Q: What does MACE-MPA-0 (machine-learned potential) give for Ir1 O4 Sn1 [Cmmm]?
A: The bulk modulus B is 194 GPa.

Q: What does SevenNet-l3i5 (machine-learned potential) give for Ge1 Hg1 O1 Sn1 [R3m]?
A: The bulk modulus B is 43 GPa.

Task: estimate the WC result for K1 Li1 Nb1 O6 Ta1 [C2] (remark: doubtful).
Answer: reciprocal of the direction-averaged inverse hole effective mass 1.746 mₑ

Task: estimate the DFT (PBEsol) result for As4 Sn3 [I-43d] (P = 20 GPa).
Answer: density of states N(E) averaged over approximately E_F ± 0.4 eV 0.526 states/eV per atom

Q: What does r2SCAN meta-GGA give for Ba1 Hf2 O6 Sr1 [Amm2] (remark: doubtful: it includes the strain energy of another functional's geometry)?
A: The heat of formation is -3.61 eV per atom.

Task: estimate the DFT (PBE) result for a sheet of FeI2.
Answer: density of states N(E) averaged over approximately E_F ± 0.2 eV 1.083 states/eV per atom, degree of spin polarisation around E_F -99.96 % and highest spin moment of any atom 3.454 μB

Task: estimate the SevenNet-l3i5 (machine-learned potential) result for Al2AsSb [R3m].
Answer: elastic stiffness c44 20.95 GPa

Task: estimate the HSE06 hybrid DFT result for O2-lithium cobalt dioxide [P6_3mc].
Answer: theoretical E_g 4.21 eV

Q: What does DFT (PBE) give for Bi2 Cu1 Ni3 [P-6m2]?
A: The volume is 16.5 A^3/atom.

Task: estimate the PBE+U result for Cr1 O9 Si3 Sr1 [Cc].
Answer: highest spin moment of any atom 2.110 μB

Q: What does PW91 give for C1 Si1 V2 [R-3m]?
A: The density of states N(E) averaged over approximately E_F ± 0.2 eV is 0.971 states/eV per atom and the average electron speed at the Fermi level is 2.856 10⁵ m/s.

Task: estimate the DFT (PBE) result for Al1 In1 N4 Sc1 Y1 [Cm] (uniaxial [001] strain of +1.2%).
Answer: CBM effective mass 0.43 mₑ

Task: estimate the r2SCAN meta-GGA result for Sr2Hf2SiCl5 [Immm].
Answer: theoretical E_g 0.00 eV

Measurements on HfO2 (phase not stated) at ambient pressure find an electronic permittivity of 4 (from refractive index squared) and a refractive index of 1.95 (infrared).
Q: What does DFT (PBEsol) give for fluorite hafnium(IV) oxide (P = 6 GPa)?
A: The average electronic part of the relative permittivity is 5.192, the long-wavelength index of refraction (isotropic average) is 2.279 and the birefringence n_∥ − n_⊥ relative to the optic axis is 0.000.

Q: What does DFT (PBE) give for Ca1 Cs1 F4 Li1 [P4/mmm]?
A: The heat of formation is -3.04 eV per atom.

Q: What does DFT (PBE) give for Y2ZrO5 [Cmcm]?
A: The reciprocal of the direction-averaged inverse hole effective mass is 1.696 mₑ.

Q: What does PET-OMat-S (machine-learned potential) give for La2PtSi6 [Amm2] (-2.4% biaxial strain in the (001) plane)?
A: The volume is 19.9 A^3/atom.

Task: estimate the DFT (PBEsol) result for F6 Sn2 Zn1 [Immm].
Answer: crystallographic density D_x 5.183 g/cm3, mean distance to the closest neighbouring atom 2.128 Å, lattice parameter along the a axis 4.063 Å, unit cell dimension b 5.274 Å, length of lattice vector c 12.46 Å and average distance from the Sn site to its 8 nearest neighbors 2.566 Å

Task: estimate the vdW-DF result for ordered PbS0.5Se0.5 [P4/nmm].
Answer: heat of formation -0.72 eV per atom

Task: estimate the MACE-MPA-0 (machine-learned potential) result for Mn1 Pb1 S1 Te1 [R3m] (remark: not the ground state; doubtful: it relaxed to a cell whose proportions differ from the given one's by over 8%).
Answer: Hill-averaged shear modulus G_H 15.05 GPa, VRH Young's modulus 40.82 GPa, elastic stiffness c11 64.33 GPa, elastic stiffness c12 25.42 GPa, elastic stiffness c13 50.76 GPa and elastic stiffness c33 78.41 GPa

Q: What does DFT (PBEsol) give for Al4O5 [Cmcm] (at 2.5 GPa)?
A: The lattice parameter along the a axis is 2.990 Å, the unit cell dimension b is 10.12 Å, the length of lattice vector c is 12.01 Å, the crystallographic density D_x is 3.433 g/cm3, the mean distance to the closest neighbouring atom is 1.818 Å and the minimum distance from Al to its nearest neighbors is 1.758 Å.

Q: What does PET-OMAD-S (machine-learned potential) give for BST 50/50 [P4mm] (uniaxial [100] strain of +1.2%)?
A: The energy relative to the unstrained structure is 1.215 meV atom⁻¹ and the σ_uniaxial (tensile > 0) is 2.689 GPa.

In experiments on unstrained GaN (zinc blende, F-43m), the electronic permittivity is 5.35 (single crystal, 300 K).
Task: estimate the DFT-LDA result for zinc-blende gallium mononitride [F-43m] (at the lattice parameters of AlN).
Answer: average electronic part of the relative permittivity 5.481

Task: estimate the PET-OMat-S (machine-learned potential) result for Co1 Fe3 Pt2 [P3m1].
Answer: heat of formation 0.02 eV per atom